At the DFT (r2SCAN) level, PbCdS₂ (P3m1, no. 156) (at 1 GPa) shows a volumetric strain of -2.264 %.

According to DFT (PBEsol), CuGaOTe (P3m1, no. 156) (at 3 GPa) has a volumetric strain of -3.807 %.

According to DFT (PBEsol), AuC6 (P6/mmm) (at 9 GPa) has a volumetric strain of -14.31 %.

At the DFT (PBE) level, AuInSSe (R3m) (at 4 GPa) shows a volumetric strain of -4.715 %.